DFT results

Task: estimate the rev-vdW-DF2 result for Ge2SSe (Pmc21).
Answer: hole mass (harmonic mean over directions) 0.428 m_e

Q: What does mTASK give for the indium selenide InSe3 (P1) (remark: doubtful)?
A: The hole mass (harmonic mean over directions) is 1.028 m_e.

Q: What does PBEsol give for MgGa2SeSTe2 (P1) (remark: doubtful)?
A: The hole mass (harmonic mean over directions) is 0.719 m_e.

Task: estimate the PBEsol result for CaMg5Se6 (C2/m).
Answer: hole mass (harmonic mean over directions) 0.356 m_e, shear modulus (Hill average) 40.46 GPa, Young's modulus (Hill average) 99.65 GPa, Poisson's ratio (Hill average) 0.232 and longitudinal speed of sound in a polycrystal 5.269 km/s

Q: What does PBEsol+U give for the lithium silver chloride LiAg3Cl4 (I-42m)?
A: The hole mass (harmonic mean over directions) is 1.284 m_e.

Q: What does mBEEF give for ZnCN2 (R-3m) (remark: doubtful)?
A: The hole mass (harmonic mean over directions) is 0.894 m_e.

Q: What does r²SCAN give for the scandium indium nitride ScInN2 (Pmc21)?
A: The hole mass (harmonic mean over directions) is 1.615 m_e.

Task: estimate the mBJ result for YLuSb2O8 (C2).
Answer: hole mass (harmonic mean over directions) 3.640 m_e